* KAu4In6 (space group P-6m2, no. 187): DFT (r2SCAN) theoretical density 9.82 g cm⁻³, atomisation energy per atom 2.97 eV per atom, density of states at the Fermi level 0.31 per eV per atom
* RbNaNb2O6 (space group Amm2, no. 38): DFT (r2SCAN) theoretical density 4.91 g cm⁻³, atomisation energy per atom 5.88 eV per atom